Simulation summary

1. Cu4Hg2Si2S4Te3Se [P1, No. 1]: r²SCAN volume 22.7 Å³/atom